Gd2W2O9 (space group P-1)
functional: r²SCAN
density-of-states mass of conduction electrons: 5.3 m0
effective density of states for electrons at T = 300 K: 3.1e+20 cm^-3
energy of the next same-spin conduction band above the lowest conduction band: 0.29 eV
mh*: 5.6 m0
mdh*: 8.0 m0
300 K effective density of valence-band states NV: 5.7e+20 cm^-3

GaMn4Ta3 (space group P4/mmm, tetragonal)
functional: r²SCAN
mean imaginary part of the interband dielectric function from 800 to 2500 nm: 31

Sc3MoRu4 (space group P4/mmm)
functional: r²SCAN
Sc-3d N(EF) per eV per Sc atom: 0.25
Mo-4d N(EF) per eV per Mo atom: 0.68
Ru-4d N(EF) per eV per Ru atom: 0.31

Ti6GaP2 (space group P-62m)
functional: r²SCAN
wavelength of the dip in R(λ): 510 nm
reflectance at the local minimum of the reflection spectrum: 40 %

YKCs2Br6 (space group P2_1/c, monoclinic)
functional: r2SCAN+rVV10
absolute value of the nuclear quadrupole coupling constant of potassium: 0.439 MHz
K NQR frequency ν_NQR (highest line): 0.231 MHz
electric field gradient Vzz at Y: 0.55 ×10²¹ V/m²
EFG asymmetry parameter η at the Y site: 0.75

PaLaLiN3 (space group Cmcm, orthorhombic)
functional: r²SCAN
theoretical smallest direct band-gap energy Eg,dir: 1.92 eV
theoretical energy gap including spin-orbit interaction: 1.11 eV

C10H13O11Pr (space group P-1, triclinic)
functional: r2SCAN+rVV10 shifted to the HSE06 gap
remark: 4f levels left out
optical absorption edge at 1 μm⁻¹ (direct transitions only): 4.32 eV
theoretical E_onset − Eg: 0.03 eV
optical absorption edge at 10 μm⁻¹ (direct transitions only): 4.40 eV
589 nm absorption coefficient due to k-conserving transitions: 0.00 per μm
ideal solar cell efficiency η (thickness L = 0.5 μm, direct absorption): 0.0 %

PbTl4I6 (space group Pbam, orthorhombic)
functional: r2SCAN+rVV10
formation energy from the elements: -0.74 eV atom⁻¹